Computed values

| compound | space group | case | method | remark | result |
|---|---|---|---|---|---|
| Ni3Si | Pm-3m | He_i migration, helium pressure of 1 bar, dilute limit assumed, ignoring compound formation | RPBE + harmonic transition-state theory on rescaled r²SCAN geometries and vibrations | not checked against measurements | log₁₀ of the permeability Φ (atoms m⁻¹ s⁻¹) at 100 °C -55.4; log₁₀ of the permeability Φ (atoms m⁻¹ s⁻¹) at 400 °C -23.2; log₁₀ of the permeability Φ (atoms m⁻¹ s⁻¹) at 800 °C -8.2 |
| Co | Fm-3m | Br_i migration, ferromagnetic, on the way Br takes a site of Co and pushes that atom out, under 1 bar of Br2, as if the solution stayed dilute and no compound formed | PBEsol + harmonic transition-state theory on rescaled RPBE geometries and vibrations | not checked against measurements; the small cell strains the interstitial, raising its energy; the small cell strains the saddle, raising its energy; one saddle of the network is mostly a move of host atoms, with an assumed prefactor | log₁₀ of the permeability Φ (atoms m⁻¹ s⁻¹) at 100 °C -70.7; log₁₀ of the permeability Φ (atoms m⁻¹ s⁻¹) at 400 °C -30.8; log₁₀ of the permeability Φ (atoms m⁻¹ s⁻¹) at 800 °C -12.3 |
| MoN | Pnma | P_i migration, in its stable configuration P displaces N and occupies its site, along [001], where diffusion is fastest, P2 pressure of 1 bar, dilute limit assumed, compound formation neglected | r²SCAN+rVV10 + harmonic transition-state theory on rescaled r²SCAN geometries and vibrations | not checked against measurements; the defect's cell may have distorted, which slightly raises its energy; the small cell strains the interstitial, raising its energy; the small cell strains the saddle, raising its energy; one saddle of the network is mostly a move of host atoms, with an assumed prefactor; a lower path may have been missed; reaching this path from the most stable site may cost more | log₁₀ of the permeability Φ (atoms m⁻¹ s⁻¹) at 100 °C -74.9; log₁₀ of the permeability Φ (atoms m⁻¹ s⁻¹) at 400 °C -33.8; log₁₀ of the permeability Φ (atoms m⁻¹ s⁻¹) at 800 °C -14.7 |
| NiSi2 | Fm-3m | F_i migration, exposed to F2 at 1 bar, extrapolated from infinite dilution, ignoring compound formation | r²SCAN+rVV10 + harmonic transition-state theory on rescaled r²SCAN geometries and vibrations | not checked against measurements | log₁₀ of the permeability Φ (atoms m⁻¹ s⁻¹) at 800 °C 15.7 |